## diamond cubic Si (Fd-3m), As on Si's site next to Zn on Si's site, charge +1, spin 1, about C3v symmetry, nucleus: As with 3 Si at 2.39 Å and 1 Zn at 2.44 Å, part of the defect, 2.44 Å from the atom with the most spin
PBEsol on HSE06 geometries results
remark: the ground state is unsure; probably depends on the cell's size
⁷⁵As nuclear quadrupole coupling constant: -94.6 MHz
Voronoi atomic spin population ρ: 0.012 electrons

## low quartz (silicon dioxide), P–As defect pair (P_Si–As_Si), charge +1, spin 1/2, about C1 symmetry, nucleus: As with 4 O at 1.72 to 2.01 Å, part of the defect and with the most spin
DD-PBE0 on HSE06 geometries results
remark: this charge is never the stable one
⁷⁵As nuclear quadrupole coupling constant: -112 MHz
Voronoi atomic spin population ρ: 0.399 electrons

## zinc-blende GaAs (F-43m), vacancy of Ga, charge -2, spin 1/2, about C3v symmetry, nucleus: As with 3 Ga at 2.45 to 2.46 Å, with the most spin
HSE06 hybrid DFT results
remark: sensitive to the k-mesh; rough, as it's sensitive to the k-mesh
⁷⁵As nuclear quadrupole coupling constant: 100 MHz
quadrupole asymmetry parameter: 0.00

## monoclinic HfO2 (P21/c), As on O's site, charge +2, spin 1/2, on the O site with 3 Hf at a mean 2.08 Å, about C1 symmetry, nucleus: As with 1 O at 1.91 Å and 3 Hf at 2.56 to 2.83 Å, part of the defect and with the most spin
HSE06 hybrid DFT results
remark: this charge is never the stable one
⁷⁵As nuclear quadrupole coupling constant: -377 MHz
quadrupole asymmetry parameter: 0.81
Voronoi atomic spin population ρ: 0.518 electrons
PAW-sphere s spin population of the atom: 0.013 electrons
N_p↑ − N_p↓ in the atom's PAW sphere: 0.295 electrons
integrated d spin density inside the atomic PAW sphere: 0.010 electrons

## 4H-silicon carbide, C–As defect pair (C_i–As_Si), 4H polytype, charge 0, spin 1/2, on the hexagonal site of Si, about Cs symmetry, nucleus: As with 4 C at 1.77 to 1.93 Å, part of the defect, 1.77 Å from the atom with the most spin
HSE06 hybrid DFT results
⁷⁵As nuclear quadrupole coupling constant: -101 MHz
quadrupole asymmetry parameter: 0.11
Voronoi atomic spin population ρ: 0.017 electrons
PAW-sphere s spin population of the atom: -0.003 electrons
N_p↑ − N_p↓ in the atom's PAW sphere: -0.012 electrons
integrated d spin density inside the atomic PAW sphere: 0.020 electrons

## corundum (aluminum oxide), As at the Al position, charge +1, spin 1/2, about C3 symmetry, nucleus: As with 6 O at 1.93 to 2.00 Å, part of the defect and with the most spin
PBEsol on HSE06 geometries results
remark: this charge is never the stable one
⁷⁵As nuclear quadrupole coupling constant: 6.63 MHz
Voronoi atomic spin population ρ: 0.276 electrons

## aluminum nitride, As at the N position, charge +1, spin 1/2, about C3v symmetry, nucleus: As with 4 Al at 2.27 to 2.47 Å, part of the defect and with the most spin
PBEsol on HSE06 geometries results
⁷⁵As nuclear quadrupole coupling constant: 273 MHz
Voronoi atomic spin population ρ: 0.429 electrons

## zinc(II) oxide, As at the O position, charge +1, spin 1, about C1 symmetry, nucleus: As with 4 Zn at 2.35 to 2.47 Å, part of the defect and with the most spin
r²SCAN on HSE06 geometries results
⁷⁵As nuclear quadrupole coupling constant: -266 MHz
Voronoi atomic spin population ρ: 1.021 electrons

## m-zirconium dioxide, As at the O position, charge +2, spin 1/2, on the O site with 3 Zr at a mean 2.09 Å, about C1 symmetry, nucleus: As with 1 O at 1.90 Å and 3 Zr at 2.58 to 2.86 Å, part of the defect and with the most spin
PBEsol on HSE06 geometries results
remark: this charge is never the stable one
⁷⁵As nuclear quadrupole coupling constant: -326 MHz
Voronoi atomic spin population ρ: 0.461 electrons

## C (Fd-3m), As on C's site next to a vacancy of C, charge +1, spin 1, about D3d symmetry, nucleus: As with 6 C at 2.02 Å, part of the defect, 2.02 Å from the atom with the most spin
HSE06 hybrid DFT results
⁷⁵As nuclear quadrupole coupling constant: 57.0 MHz
quadrupole asymmetry parameter: 0.00
Voronoi atomic spin population ρ: -0.025 electrons
PAW-sphere s spin population of the atom: -0.024 electrons
N_p↑ − N_p↓ in the atom's PAW sphere: -0.081 electrons
integrated d spin density inside the atomic PAW sphere: 0.091 electrons

## beta-Si3N4 (P63/m), As on Si's site, charge 0, spin 1/2, about Cs symmetry, nucleus: As with 4 N at 1.84 to 1.93 Å, part of the defect and with the most spin
r²SCAN on HSE06 geometries results
remark: this charge is never the stable one
⁷⁵As nuclear quadrupole coupling constant: -48.2 MHz
Voronoi atomic spin population ρ: 0.300 electrons